Simulation summary

AgLiB₂S₄ (#82) by r2SCANh -> LiBS₂–AgBS₂ mixing energy (I4̄2d endmembers as reference) 2.722 meV atom⁻¹